Simulation summary

Q: What does hybrid DFT (HSE06) give for triclinic Ca2Hf5O12 (space group #1)?
A: The magnetization M is 0.00 Bohr magnetons per atom.

Task: estimate the isotropic Eliashberg theory in PBEsol result for cubic Rb3Po4O12 (space group #229).
Answer: superconducting critical temperature Tc from the isotropic Eliashberg equations 7.1 K

Q: What does DFT (r2SCAN) give for rhombohedral Au4Be3 (space group #146)?
A: The ΔHf is -0.07 eV per atom.

Q: What does a learned potential, harmonic, on a structure that the potential relaxed and DFT didn't give for monoclinic Cr2TiO5 (space group #15)?
A: The lowest zone-center optical phonon frequency (MLIP, imaginary shown as negative) is 90 cm-1, the MLIP highest zone-center phonon frequency without the non-analytical correction is 769 cm-1, the lowest phonon frequency at cell-doubling wavevectors from a machine-learning potential (negative if imaginary) is 67 cm-1, the wavenumber of the largest imaginary mode from a machine-learned force field (written as negative, 0 if absent) is 0 cm-1, the upper limit of the phonon spectrum predicted by an ML potential is 802 cm-1 and the mean phonon frequency ⟨ω⟩ (MLIP) is 416 cm-1.

Q: What does DFT (r2SCAN) give for tetragonal MgGaAlSiN4 (space group #82)?
A: The modulus of elasticity in shear is 116 GPa and the modulus of elasticity in tension is 291 GPa.

Q: What does r2SCAN+rVV10 give for tetragonal Zn4Ge3Se10 (space group #122)?
A: The mass density is 5.10 g/cc and the energy above the lowest-energy combination of other phases is 10 meV/atom.

Experiment gives In2O3 (Ia-3) a thermal conductivity of 10 W/(m K) (ceramic, 298 K, approximate value).
Q: What does Boltzmann equation in PET-MAD, on a structure that the potential relaxed and DFT didn't give for orthorhombic In2O3 (diindium trioxide) (space group #68) (temperature: 300)?
A: The mean phonon thermal conductivity κph at 300 K from the Peierls-Boltzmann equation with a learned interatomic potential is 4.70 W m-1 K-1, the BTE-calculated κ_latt in the direction of easiest heat flow at 300 K (ML interatomic potential) is 5.07 W m-1 K-1, the lowest principal lattice thermal conductivity (LTC) at 300 K from a phonon BTE calculation with a machine learning potential (MLP) is 4.43 W m-1 K-1, the κL anisotropy (max/min) at 300 K from the phonon BTE with an ML potential is 1.14, the directionally averaged lattice thermal conductivity κL of the isotopically pure crystal at 300 K from the phonon BTE with an ML potential is 4.71 W m-1 K-1 and the mean relative phonon linewidth at 300 K (BTE, machine-learning potential) is 2.46 %.

Task: estimate the DFT (r2SCAN) result for an orthorhombic Y2NiS(010) slab (space group #63) (ISPIN = 1).
Answer: vacuum work function 2.80 eV

Q: What does r2SCAN0 give for tetragonal Rb3ReO5 (space group #113)?
A: The average volume per atom is 19.0 Å^3/atom.

Q: What does PBEsol, with HSE06's band energies give for 2H-molybdenum(IV) selenide (space group #194) (carriers: electrons)?
A: The μe (best axis, full e–ph matrix elements) is 84 cm²/Vs, the basal-plane electron mobility (tetragonal, trigonal or hexagonal crystal) is 84 cm²/Vs, the μe ∥ c in a uniaxial crystal is 79 cm²/Vs, the density-of-states-mass-weighted electron mobility is 330 cm²/Vs, the electron momentum relaxation time is 32 fs and the n-type Seebeck coefficient magnitude predicted by that model for 10¹⁸ carriers/cm³ is 560 μV K⁻¹.

Task: estimate the rev-vdW-DF2 result for trigonal SrWON2 (space group #144).
Answer: magnetization M 0.00 Bohr magnetons per atom

Q: What does DFT (r2SCAN) give for half-Heusler ZrPdPb (space group #216)?
A: The Debye-averaged speed of sound is 2.55 km/s, the maximum sound velocity over all directions is 4.42 km/s, the minimum acoustic velocity v_min over all propagation directions is 2.11 km/s, the polycrystalline acoustic impedance is 43.6 MRayl and the amorphous limit of the lattice thermal conductivity at 300 K from the Cahill model is 0.59 W m-1 K-1.